Computed values

1. Cu2RhPt [I4/mmm]: PBEsol (remark: without LO-TO splitting) top optical phonon 257 cm⁻¹